First-principles data

1. Σ5(310) GB in Cu with interstitial C at site 3: LDA (SIESTA, on a learned potential's structure, basis: double-ζ polarised, mesh ang: 28, reach ang: 12, transmission mesh ang: 130) grain boundary specific resistivity 0.616 fΩ m²
2. Σ7(123) grain boundary in W with N at interstitial site 1: r2SCAN (CP2K, on a learned potential's structure, mesh ang: 28, transmission mesh ang: 130) grain boundary specific resistivity 1.290 fΩ m²
3. a Σ17(223) grain boundary in Co with C in hole 1: r2SCAN (our DFT code, mesh ang: 32, transmission mesh ang: 130) grain boundary specific resistivity 0.829 fΩ m²
4. (10-15) GB in Ru (model 2): r2SCAN (CP2K, on a learned potential's structure, mesh ang: 28, transmission mesh ang: 130) grain boundary specific resistivity 0.636 fΩ m²
5. Mo Σ17(410) GB with interstitial C at site 1 and substitutional S at the small-volume site: LDA (CP2K, on a learned potential's structure) grain boundary specific resistivity 1.001 fΩ m²
6. (10-11) Ru GB with O solute occupying the substitutional site with more free volume: LDA (SIESTA, on a learned potential's structure, single-ζ) grain boundary specific resistivity 1.000 fΩ m²
7. Rh Σ19(331) GB with N_i at site 1: LDA (CP2K, on a learned potential's structure, grid ry: 600, mesh ang: 28, transmission mesh ang: 130) grain boundary specific resistivity 0.694 fΩ m²
8. Σ17(410) grain boundary in Cu with substitutional S at the tight site: r2SCAN (CP2K, on a learned potential's structure, mesh ang: 28, transmission mesh ang: 130) grain boundary specific resistivity 0.637 fΩ m²
9. Σ9(221) boundary in iridium with fluorine substituting for the host atom at the large-volume site: LDA (CP2K, on a learned potential's structure) grain boundary specific resistivity 0.843 fΩ m²
10. a Σ19(116) grain boundary in Mo: LDA (CP2K, unrelaxed, basis: double-ζ polarised, mesh ang: 24, reach ang: 12, transmission mesh ang: 130) grain boundary specific resistivity 0.85 fΩ m²
11. Σ19(116) grain boundary in Mo with S at interstitial site 1, O at interstitial site 2 and substitutional O at the tight site: r2SCAN (our DFT code, on a learned potential's structure) grain boundary specific resistivity 1.392 fΩ m²
12. Σ5(210) GB in Cu with interstitial O at site 1: r2SCAN (our DFT code, on a learned potential's structure) grain boundary specific resistivity 1.256 fΩ m²